Computed values

* Mg2STe (R3m): HSE06 theoretical density 3.105 g/cm3, mean distance to the closest neighbouring atom 2.561 Å, cell length a 4.272 Å, cell length c 42.29 Å, Mg-site bond length averaged over the 4 nearest neighbours 2.632 Å
* LaHgAsO (P4/nmm): r2SCAN cell length a 4.250 Å, cell length c 9.236 Å, theoretical density 8.569 g/cm3, mean distance to the closest neighbouring atom 2.609 Å
* GaAlAs2 (P3m1), (0001)-plane biaxial strain: +1.5%, cell clamped out of plane: r2SCAN0 calculated energy gap 2.24 eV
* V2Au (C2/m): r2SCAN volume per atom 14.6 Å³ per atom
* Mn2FeSi3 (Cmmm): HSE06 volume per atom 13.9 Å³ per atom
* Sc2GaC MAX phase: r2SCAN heat of formation -0.67 eV per atom
* In4PSb3 (P3m1), on the lattice of In4AsSb3: r2SCAN mean distance to the closest neighbouring atom 2.749 Å, P-site bond length averaged over the 4 nearest neighbours 2.689 Å
* rock-salt ZnO (Fm-3m), -1% uniaxial strain along [001]: TPSS elastic strain energy 0.784 meV per atom, σ (uniaxial, tension positive) -1.713 GPa
* SiGe9 (I-4m2): HISS volume per atom 22.2 Å³ per atom
* MnCuGa (P6_3/mmc): vdW-DF (remark: doubtful: it includes the strain energy of another functional's geometry) heat of formation 0.05 eV per atom
* Ru3Al5 (P2/m): HSE06 (remark: without LO-TO splitting) ω_max(Γ) 406 1/cm
* MgZnGeO4 (Cmc21): MACE-MPA-0+D3(BJ) (machine-learned potential) heat of formation -2.06 eV per atom
* As3PTe6 (Pm): HSE06+D3(BJ) heat of formation 0.05 eV per atom
* rock-salt SrO (Fm-3m): PBEsol+D3(BJ) (remark: doubtful: it includes the strain energy of another functional's geometry) heat of formation -2.92 eV per atom [experimental value: formation enthalpy -592 kJ/mol (NaCl type, 298 K)]
* BeHgZnS3 (Imm2), ε_biax = +0.75% in the (100) plane: ωB97X calculated energy gap 7.09 eV
* rock-salt InN (Fm-3m), ε_biax = -2.4% in the (110) plane: r2SCAN calculated energy gap 0.58 eV [experimental value: InN (phase not stated): band gap 0.7 eV (298 K, low doping, approximate)]